Computed values

PW6B95-D3(BJ) on a saddle from the learned potential OrbMol-v2 predicts that the gas-phase reaction Hf(N(CH3)2)3Cp + cyclo[OSiH2OSiH2] → Hf(OSiH2OSiH2(cyclo[CHCHCHCHCH]))(N(CH3)2)3 (second reactant: a molecular model of a siloxane ring of two Si; surface modeled: silica) (remark: not checked against measurements; DFT didn't confirm this saddle) has a singlet transition-state energy without ZPE relative to the free reactants of 40.6 kJ mol⁻¹.
r2SCAN-D4 on a saddle from the learned potential OrbMol-v2 gives the insertion reaction IrH(CO)4 + SiCl2 → Ir(SiHCl2)(CO)4 in the gas phase (remark: not checked against measurements; DFT didn't confirm this saddle) a singlet transition-state energy without ZPE relative to the free reactants of 99.6 kJ mol⁻¹.
PW6B95-D3(BJ) on a saddle from the learned potential OrbMol-v2 gives the gas-phase insertion Ta(CH3)3Cl2 + SiCl2 → Ta(SiCl2CH3)(CH3)2Cl2 (remark: not checked against measurements; DFT didn't confirm this saddle) a singlet transition-state energy without ZPE relative to the free reactants of -19.8 kJ mol⁻¹.
PW6B95-D3(BJ) on a saddle from the learned potential OrbMol-v2 predicts that the gas-phase reaction of MoI4 with H2O giving the oxidative-addition product MoH(OH)I4 (remark: not checked against measurements; DFT didn't confirm this saddle) has a singlet transition-state energy without ZPE relative to the free reactants of 197.7 kJ mol⁻¹.
PBE0-D3(BJ) on a saddle from the learned potential OrbMol-v2 gives the gas-phase protolysis NbH3Cp2 + HCl → NbH3CpCl + CpH (remark: not checked against measurements; DFT didn't confirm this saddle) a singlet transition-state energy without ZPE relative to the free reactants of 164.3 kJ mol⁻¹.